Calculated properties

formula; space group; system; functional; remark; result
Al5InO12W; #1; -; PBE; doubtful; directional harmonic mean hole mass ⟨1/m_h*⟩⁻¹ 3.379 m_0
AlGaInP3; #8; biaxial ε_∥ = +0.75%, (100) plane; r2SCAN; -; directional harmonic mean hole mass ⟨1/m_h*⟩⁻¹ 0.255 m_0
AsO8PSc2; #119; uniaxial strain ε = +2% along [100]; r2SCAN; -; directional harmonic mean hole mass ⟨1/m_h*⟩⁻¹ 3.147 m_0
ZrO2; C2/m; -; PBE; -; directional harmonic mean hole mass ⟨1/m_h*⟩⁻¹ 4.027 m_0
high quartz (silica); -; biaxial ε_∥ = +2%, (0001) plane; PBE+D3(BJ); doubtful; directional harmonic mean hole mass ⟨1/m_h*⟩⁻¹ 2.442 m_0
PbSnZr2O6; P4/mmm; -; PBEsol; doubtful; directional harmonic mean hole mass ⟨1/m_h*⟩⁻¹ 0.424 m_0
O6Pb2SnTi; #25; -; LDA; -; directional harmonic mean hole mass ⟨1/m_h*⟩⁻¹ 0.531 m_0
HfO7SiY2; #8; uniaxial strain ε = +0.5% along [001]; PBE; doubtful; directional harmonic mean hole mass ⟨1/m_h*⟩⁻¹ 1.686 m_0
HfO3Sn; #87; -; PBE; -; directional harmonic mean hole mass ⟨1/m_h*⟩⁻¹ 1.049 m_0
AlO6ScY2; #187; -; r2SCAN; -; directional harmonic mean hole mass ⟨1/m_h*⟩⁻¹ 1.489 m_0
Rb2S3 (rubidium trisulfide); #36; biaxial ε_∥ = +1%, (100) plane; PBE; -; "directional harmonic mean hole mass ⟨1/m_h*⟩⁻¹ 3.417 m_0; strain energy E_s 0.410 meV/atom; mean in-plane stress σ_∥ (positive = tensile) 0.209 GPa"
ClLiPY; #160; -; AM05; -; directional harmonic mean hole mass ⟨1/m_h*⟩⁻¹ 1.543 m_0